{"formula": "a-InGaZnO4 with OH coverage of 6.9 nm⁻²", "case": "surface In atom (bonded to 5 O; 4.2 Å below the adsorbate-free surface's top heavy atom) beside reacted SiCl4 (split into Cl3Si (on O) and Cl (on Ga)), 0.86 nm⁻² coverage", "xc": "HSE06 ΔSCF on r2SCAN+rVV10 geometries", "remark": "its lab check passed, but had no case like this; one small patch, and a learned potential made the glass; the surface is metastable, as it has a lower form; other products may be lower", "In 3d5/2 CLS relative to the substrate component [eV]": 0.22}
{"formula": "hydroxylated α-cristobalite SiO2(101) with 4.9 single silanols per nm²", "case": "reaction O-Mo(NMe2)3* → O-MoH(NMe2)2* + MeN=CH2 (β-hydride elimination; following O-H* + Mo(NMe2)4 → O-Mo(NMe2)3* + HNMe2; the grafted Mo is bonded to one O of the surface), 1.63 nm² surface cell", "xc": "HSE06-D3(BJ)//r2SCAN+rVV10", "remark": "not checked against measurements", "energy change of reaction up to the adsorbed products [eV]": 0.94}